Computed values

Formula & Symmetry & Method & Remark & ΔH$_{mix}$ relative to AgBiSe$_2$ (R$\bar{3}$m) and AgBiS$_2$ (R$\bar{3}$m) [meV per atom] \\
\hline
Bi$_2$Ag$_2$SeS$_3$ & R$\bar{3}$m & r2SCAN+D4 & doubtful: the cell and its end members may not have kept one structure & 7.485 \\